DFT-r2SCAN run on rhombohedral Ti₄VCN₄ (R3m, #160), uniaxial strain ∥ [0001]: +1% finished: density of states N(E) averaged over approximately EF ± 0.2 eV = 0.464 states/eV per atom
r2SCAN+rVV10 run on cubic Ge₅As₃ (Pm3̄m, #221) finished: density of states N(E) averaged over approximately EF ± 0.2 eV = 0.517 states/eV per atom
DFT (LDA) run on monoclinic ordered Hf₀.₂₅Ti₀.₇₅Si (Pm, #6), +2% biaxial strain in (001), no Poisson relaxation finished: density of states N(E) averaged over approximately EF ± 0.2 eV = 0.322 states/eV per atom
DFT-PBEsol run on tetragonal Co₃Pd₃Sb₂ (P4mm, #99) finished: density of states N(E) averaged over approximately EF ± 0.2 eV = 0.735 states/eV per atom, spin polarization near the Fermi level = -37.52 %, largest atomic spin magnetic moment = 1.162 μ_B
DFT-PBE run on orthorhombic NbTi₃Si₂Ge₂ (Pmmm, #47), at 7.5 gigapascals finished: density of states N(E) averaged over approximately EF ± 0.2 eV = 0.581 states/eV per atom
DFT-PBE run on NaCl-type yttrium antimonide finished: density of states N(E) averaged over approximately EF ± 0.2 eV = 0.143 states/eV per atom, polycrystalline shear modulus in the Voigt-Reuss-Hill approximation = 35.16 GPa, VRH-averaged elastic modulus E = 88.45 GPa, elastic stiffness constant C11 = 146.9 GPa, elastic stiffness constant C12 = 17.77 GPa, elastic stiffness constant C44 = 22.83 GPa
SCAN run on hexagonal Ti₃Co₃Ge₂Si (P6̄, #174) finished: density of states N(E) averaged over approximately EF ± 0.2 eV = 0.678 states/eV per atom
DFT-PBE run on ilmenite TiFeO3 (R-3), -1.2% biaxial strain in the (0001) plane finished: density of states N(E) averaged over approximately EF ± 0.2 eV = 0.451 states/eV per atom, spin polarization near the Fermi level = -100 %, largest atomic spin magnetic moment = 3.563 μ_B, ΔE vs. the undeformed cell = 3.508 meV/atom, avg. in-plane stress (+ = tension) = -4.223 GPa [experimental value: unstrained TiFeO3 (ilmenite, R-3): ordered moment 4 μB (for Fe)]
WC run on tetragonal lithium monoarsenide (P4/mmm, #123) finished: density of states N(E) averaged over approximately EF ± 0.2 eV = 0.253 states/eV per atom, average band velocity magnitude at EF = 13.33 10⁵ m/s
DFT-PBEsol run on tetragonal CoFe₃ (P4/mmm, #123), (001)-plane biaxial strain: -0.75% finished: density of states N(E) averaged over approximately EF ± 0.2 eV = 0.659 states/eV per atom, average band velocity magnitude at EF = 3.247 10⁵ m/s, spin polarization near the Fermi level = 0.33 %, largest atomic spin magnetic moment = 2.518 μ_B, ΔE vs. the undeformed cell = 1.028 meV/atom, avg. in-plane stress (+ = tension) = -2.074 GPa
DFT-PBE run on Ti2SiGe (Pmmm) finished: density of states N(E) averaged over approximately EF ± 0.2 eV = 0.611 states/eV per atom
DFT-PBEsol run on hexagonal TaWO₄ (P6̄m2, #187), (0001)-plane biaxial strain: +0.75% finished: density of states N(E) averaged over approximately EF ± 0.2 eV = 0.484 states/eV per atom
BLYP run on orthorhombic Cd₃SnS₄ (Cmmm, #65), using the Cd₃ZnS₄ cell parameters finished: density of states N(E) averaged over approximately EF ± 0.2 eV = 0.135 states/eV per atom
PBE+rVV10L run on cubic lanthanum ferrite (Pm3̄m, #221) finished: density of states N(E) averaged over approximately EF ± 0.2 eV = 0.497 states/eV per atom, spin polarization near the Fermi level = -65.72 %, largest atomic spin magnetic moment = 2.367 μ_B [experimental value: LaFeO3 (Pnma): ordered moment 4.6 μB (for Fe)]
PBE+D3(BJ) run on Ga2NSb (P-4m2) (remark: doubtful) finished: density of states N(E) averaged over approximately EF ± 0.2 eV = 0.339 states/eV per atom
DFT (LDA) run on trigonal SnHg₂Se₂Te (P3m1, #156) finished: density of states N(E) averaged over approximately EF ± 0.2 eV = 0.242 states/eV per atom
AM05 run on tetragonal HfWN₂ (P4/mmm, #123) finished: density of states N(E) averaged over approximately EF ± 0.2 eV = 0.496 states/eV per atom, average band velocity magnitude at EF = 6.232 10⁵ m/s
DFT-PBEsol run on tetragonal RuRh₂CoAl₄ (P4mm, #99), (001)-plane biaxial strain: -0.75% finished: density of states N(E) averaged over approximately EF ± 0.2 eV = 0.294 states/eV per atom, ΔE vs. the undeformed cell = 1.759 meV/atom, avg. in-plane stress (+ = tension) = -2.956 GPa
DFT (LDA) run on Zr₂InC MAX phase (P6₃/mmc, #194), +3% biaxial strain in (0001), no Poisson relaxation finished: density of states N(E) averaged over approximately EF ± 0.2 eV = 0.297 states/eV per atom, ΔE vs. the undeformed cell = 32.06 meV/atom, avg. in-plane stress (+ = tension) = 9.141 GPa
DFT-PBE run on Cu3Au-type Pt₃Zn finished: density of states N(E) averaged over approximately EF ± 0.2 eV = 0.897 states/eV per atom
DFT-PBE run on orthorhombic TiZr₂NbSi₄ (Pmmm, #47), +2.4% biaxial strain in (001), no Poisson relaxation finished: density of states N(E) averaged over approximately EF ± 0.2 eV = 0.534 states/eV per atom
PW91 run on TiMoN2 (P-3m1) (remark: doubtful) finished: density of states N(E) averaged over approximately EF ± 0.2 eV = 0.296 states/eV per atom, average band velocity magnitude at EF = 3.301 10⁵ m/s
DFT-PBE run on orthorhombic AgCuAu₂Sn₂ (Immm, #71), uniaxial strain ∥ [001]: -0.75% finished: density of states N(E) averaged over approximately EF ± 0.2 eV = 0.345 states/eV per atom
LDA (VWN) run on CoPd2Si6 (I4/mmm), on the lattice of CoNi2Si6 finished: density of states N(E) averaged over approximately EF ± 0.2 eV = 0.113 states/eV per atom
DFT-r2SCAN run on tetragonal Ce₂Co₂AlAs (P4mm, #99) finished: density of states N(E) averaged over approximately EF ± 0.2 eV = 1.222 states/eV per atom, spin polarization near the Fermi level = 59.47 %, largest atomic spin magnetic moment = 1.097 μ_B
AM05 run on monoclinic CoPd₃SiGe₃ (Pm, #6) finished: density of states N(E) averaged over approximately EF ± 0.2 eV = 0.291 states/eV per atom
rSCAN run on tetragonal CaPd₂As₂ (I4/mmm, #139) finished: density of states N(E) averaged over approximately EF ± 0.2 eV = 0.375 states/eV per atom
vdW-DF-C09 run on orthorhombic Ti₂Mo₂CN (Imm2, #44) finished: density of states N(E) averaged over approximately EF ± 0.2 eV = 0.734 states/eV per atom
DFT-PBE run on hcp copper (P6₃/mmc, #194), uniaxial strain ∥ [112̄0]: +1% finished: density of states N(E) averaged over approximately EF ± 0.2 eV = 0.332 states/eV per atom, average band velocity magnitude at EF = 9.619 10⁵ m/s, ΔE vs. the undeformed cell = 0.398 meV/atom, σ_uniaxial (tensile > 0) = 1.252 GPa
WC run on Fe4Ni (Fmmm), -1% biaxial strain in the (001) plane finished: density of states N(E) averaged over approximately EF ± 0.2 eV = 1.014 states/eV per atom, spin polarization near the Fermi level = 3.54 %, largest atomic spin magnetic moment = 2.397 μ_B
r2SCAN+rVV10 run on monoclinic TiSnS₂Se₂ (P2/m, #10) finished: density of states N(E) averaged over approximately EF ± 0.2 eV = 0.216 states/eV per atom
DFT-r2SCAN run on monoclinic Au₃Ag₂In₂Sn₃ (Pm, #6), at 6 gigapascals finished: density of states N(E) averaged over approximately EF ± 0.2 eV = 0.338 states/eV per atom